Computed values

We ran PBE+U on Sc2Cr2Fe2O9 [Pbam] and found that its formation energy from the elements is -2.4 eV per atom.
When Co5Ru3 [P-6m2] is calculated with PET-OMat-S (machine-learned potential), the formation energy from the elements is 0.1 eV per atom.